Calculated properties

Formula	Symmetry	Theory	Cohesive energy including spin-orbit coupling [eV per atom]
Hf4TiN5	I4/m	r²SCAN	7.15
NaTaOCl4	C2	r²SCAN+rVV10	4.51
M'-YTaO4	P2/c	r²SCAN	7.39
NaCu2HfCl8	P-1	r²SCAN+rVV10	3.72
TaVO5	P2_1/c	r²SCAN	6.60
Li7TaO6	R3	r²SCAN	4.92